At the PBE level, silver (No. 225) shows a D(E) averaged from about 0.2 eV below to about 0.2 eV above E_F of 0.274 states/eV per atom, a Fermi velocity averaged over the Fermi surface of 13.95 10⁵ m/s, a G_Hill of 27.52 GPa, an isotropic Young's modulus in the Voigt–Reuss–Hill (VRH) scheme of 74.97 GPa, an elastic constant C11 of 110.6 GPa and an elastic constant C12 of 80.89 GPa. In experiments on it, the shear modulus is 30.3 GPa (293 K, isotropic aggregate), the Young's modulus is 82.7 GPa (fcc), the C11 is 122 GPa (cubic, 298 K) and the C12 is 90.7 GPa (fcc, single crystal, 298 K).

At the WC level, MnCoPd2 (No. 47) (ε_[001] = +1%, uniaxial) shows a D(E) averaged from about 0.2 eV below to about 0.2 eV above E_F of 0.865 states/eV per atom, a Fermi velocity averaged over the Fermi surface of 2.973 10⁵ m/s, a spin polarization around the Fermi energy of -63.63 % and a maximum site-projected spin moment of 3.762 μ_B.

According to rev-vdW-DF2, Sr2NbTiO6 (No. 123) has a D(E) averaged from about 0.2 eV below to about 0.2 eV above E_F of 0.192 states/eV per atom.

According to PBEsol, SnSi3Ge4 (No. 156) has a D(E) averaged from about 0.2 eV below to about 0.2 eV above E_F of 0.096 states/eV per atom.

At the PBEsol level, Tl4AsF (No. 166) (+3% strain along [11-20], no Poisson relaxation) (remark: doubtful) shows a D(E) averaged from about 0.2 eV below to about 0.2 eV above E_F of 0.387 states/eV per atom.

According to PBE, Tl (P63/mmc) (+0.5% biaxial strain in the (0001) plane) has a D(E) averaged from about 0.2 eV below to about 0.2 eV above E_F of 0.451 states/eV per atom, a Fermi velocity averaged over the Fermi surface of 10.41 10⁵ m/s, a strain energy of 0.127 meV atom⁻¹ and an average in-plane stress (σ_xx + σ_yy)/2 (tensile > 0) of 0.231 GPa.

According to PBEsol, TiW (No. 65) has a D(E) averaged from about 0.2 eV below to about 0.2 eV above E_F of 1.409 states/eV per atom and a Fermi velocity averaged over the Fermi surface of 3.999 10⁵ m/s.

At the PBE level, PbGe9 (Imm2) (-3% uniaxial strain along [100]) shows a D(E) averaged from about 0.2 eV below to about 0.2 eV above E_F of 0.082 states/eV per atom, a strain energy of 6.451 meV atom⁻¹ and a σ (uniaxial, tension positive) of -2.768 GPa.

According to PBE, a sheet of PdNb2S6 has a D(E) averaged from about 0.2 eV below to about 0.2 eV above E_F of 0.158 states/eV per atom.

At the PBE level, Mo3Ag (No. 221) shows a D(E) averaged from about 0.2 eV below to about 0.2 eV above E_F of 0.626 states/eV per atom and a Fermi velocity averaged over the Fermi surface of 6.200 10⁵ m/s.

At the LAK level, Pt3Cu (Pmmm) (at 10 GPa) shows a D(E) averaged from about 0.2 eV below to about 0.2 eV above E_F of 1.226 states/eV per atom.

At the PBEsol level, Pt6PbSb (No. 123) (ε_[110] = -0.75%, uniaxial) (remark: doubtful) shows a D(E) averaged from about 0.2 eV below to about 0.2 eV above E_F of 0.583 states/eV per atom.

According to r2SCAN+SOC, LuNbSi2 (No. 26) (in the unit cell of ScNbSi2) has a D(E) averaged from about 0.2 eV below to about 0.2 eV above E_F of 0.214 states/eV per atom.

At the r2SCAN level, C11b Hf2Cu shows a D(E) averaged from about 0.2 eV below to about 0.2 eV above E_F of 0.454 states/eV per atom and a Fermi velocity averaged over the Fermi surface of 3.890 10⁵ m/s.

According to r2SCAN, ZrTaNb2N4 (No. 187) (ε_[0001] = +3%, uniaxial) has a D(E) averaged from about 0.2 eV below to about 0.2 eV above E_F of 0.219 states/eV per atom, a strain energy of 17.08 meV atom⁻¹ and a σ (uniaxial, tension positive) of 16.76 GPa.

At the PBE+D3(BJ) level, TaWS4 (No. 187) (biaxially strained by -1% in the (0001) plane) shows a D(E) averaged from about 0.2 eV below to about 0.2 eV above E_F of 0.382 states/eV per atom, a strain energy of 3.444 meV atom⁻¹ and an average in-plane stress (σ_xx + σ_yy)/2 (tensile > 0) of -2.928 GPa.

According to PBEsol, FeSe (P63/mmc) (+1.5% uniaxial strain along [1-100], other dimensions held) has a D(E) averaged from about 0.2 eV below to about 0.2 eV above E_F of 1.068 states/eV per atom, a Fermi velocity averaged over the Fermi surface of 2.716 10⁵ m/s, a spin polarization around the Fermi energy of -37.21 %, a maximum site-projected spin moment of 1.833 μ_B, a strain energy of 1.685 meV atom⁻¹ and a σ (uniaxial, tension positive) of 2.157 GPa.

According to PBE, TiGe (No. 225) has a D(E) averaged from about 0.2 eV below to about 0.2 eV above E_F of 0.309 states/eV per atom and a Fermi velocity averaged over the Fermi surface of 3.588 10⁵ m/s.

At the PBE level, Mo4Re (C2/m) (-1% biaxial strain in the (001) plane) shows a D(E) averaged from about 0.2 eV below to about 0.2 eV above E_F of 0.810 states/eV per atom.

According to PBEsol, NbMoN2 (No. 164) (+2% biaxial strain parallel to (10-10), zero out-of-plane strain) has a D(E) averaged from about 0.2 eV below to about 0.2 eV above E_F of 0.404 states/eV per atom, a Fermi velocity averaged over the Fermi surface of 5.863 10⁵ m/s, a strain energy of 20.80 meV atom⁻¹ and an average in-plane stress (σ_xx + σ_yy)/2 (tensile > 0) of 16.36 GPa.

According to BLYP, VMoSi (No. 189) (3 GPa) has a D(E) averaged from about 0.2 eV below to about 0.2 eV above E_F of 0.503 states/eV per atom.

According to TPSS, NbMo (No. 65) has a D(E) averaged from about 0.2 eV below to about 0.2 eV above E_F of 0.631 states/eV per atom and a Fermi velocity averaged over the Fermi surface of 7.557 10⁵ m/s.

According to PBE, Cu2Al3 (No. 164) (biaxially strained by +1.6% in the (0001) plane) has a D(E) averaged from about 0.2 eV below to about 0.2 eV above E_F of 0.292 states/eV per atom, a strain energy of 5.619 meV atom⁻¹ and an average in-plane stress (σ_xx + σ_yy)/2 (tensile > 0) of 3.497 GPa.

At the r2SCAN level, Nb2VRe (No. 10) shows a D(E) averaged from about 0.2 eV below to about 0.2 eV above E_F of 0.741 states/eV per atom and a Fermi velocity averaged over the Fermi surface of 5.140 10⁵ m/s.